First-principles data

ordered Ga0.5Al0.5Sb in P-4m2, #115, W_Al center, alloy with an ordered atomic arrangement by G0W0@r2SCAN + r2SCAN+rVV10 relaxation energies (remark: spin-orbit coupling matters here, and is left out; less sure for a partly filled d or f shell; a charge may not be stable; not converged with the cell's size; not checked against measurements) => acceptor ionization energy (0/-1) 1.08 eV
tantalum-doped cubic SrTiO3 (space group Pm-3m), 6.25% Ti-site substitution, 1.0×10²¹ cm⁻³, periodic array of neutral dopants, at the undoped r2SCAN lattice, site symmetry m-3m by DFT-r2SCAN (remark: not checked against measurements; forms that distort the whole host were lower) => mean Ta nearest-neighbour bond length 1.965 Å, Ta displacement from the substitutional site 0.00 Å, average first-shell distance around the replaced atom in the undoped lattice 1.953 Å
TiSi in Pnma, dissolved Sb, rich limits set by the pure elements or spontaneous vacancies, ignoring other compounds by RPBE on r2SCAN geometries (remark: the same calculation in r2SCAN missed its lab check) => Ti-rich equilibrium activation enthalpy of diffusion via V_Si, with its most stable site as the zero of energy 3.66 eV, activation energy for Si-vacancy-mediated diffusion at equilibrium under Si-rich conditions, referenced to the most stable site 5.14 eV
α-cristobalite SiO2(101) with 4.9 single silanols per nm², band of the Si-O stretch of OH bonded to Si (mixed with the bend of OH bonded to Si; motion of the slab's own bonds; the higher in wavenumber of 2 such; one mode per cell) at the reacting site after the step O-SiMe3* + MoO2Cl2 → O-MoO2Cl* + SiMe3Cl (earlier: SiMe3(NMe2) binds at O-H and loses NMe2 as HNMe2), 1.6 nm² cell by DFT-PBEsol (remark: the product may have lower forms) => d_avg of the bonds involved in the stretching mode 1.624 Å
OsAl in Pm-3m, Pd migration by the vacancy mechanism, on Os's site, paired with a vacancy of Os by RPBE on r2SCAN geometries (remark: the same calculation in r2SCAN missed its lab check; an upper bound) => activation energy for diffusion with a frozen-in vacancy concentration 2.67 eV
first transition state in the aqueous cleavage of the Si-Si bond of Si(OH)2-Si on an edge of a ten-atom cage cut from silicon and capped with H, as on a (100) face (a cluster model of silicon) by acid hydrolysis with H3O⁺, 3 further explicit waters, etchant at 1 mol/L, direct path with no adduct; at this point: Si-O forms, Si-Si breaks and H transfer by B3LYP-D4/C-PCM => internuclear distance of the scissile Si–Si bond to the leaving group 3.121 Å, imaginary-mode frequency νi (magnitude) 62 cm^-1, forming Si–O bond distance 1.719 Å, angle of the bond being formed to the leaving-group bond 175 degrees
TiN(001)/a-SiO2/TiN(001) stack with 1.7 extra O atoms per nm², N on O's site (1.9 Å into the amorphous SiO2 from the electrode's outer plane; nearest its centre are N at 0.0 Å, Si at 1.6 Å and Si at 1.7 Å) in a stack by PBEsol on r2SCAN geometries (remark: atoms' shifts narrowly missed their lab check; one small model of the interface) => defect-induced chemical shift of the oxygen 1s binding energy (initial state, one atom, lower-valued of 2 environments at 2.8 Å from the defect centre) -0.36 eV, defect-induced initial-state O 1s binding-energy shift for one atom 2.8 Å from the defect center (higher-valued of 2 site types at that distance) -0.27 eV, N 1s ΔBE due to the defect (initial state, single atom, r = 2.8 Å from the defect centre) -0.09 eV, initial-state ΔBE(O 1s) due to the defect (avg. of 2 atoms, 3.0 Å from defect center) -0.18 eV, initial-state ΔBE(N 1s) due to the defect (avg. of 2 atoms, 3.0 Å from defect center) -0.07 eV, Si 2p ΔBE due to the defect (initial state, single atom, r = 3.0 Å from the defect centre) -0.11 eV
the reaction CH2C(O)CHCHCHCH* + O* → CH2C(O)CHCHCHC* + OH* on Pt(111) by r2SCAN+rVV10//rev-vdW-DF2 (remark: not checked against measurements) => ΔE_rxn (species adsorbed separately) 0.03 eV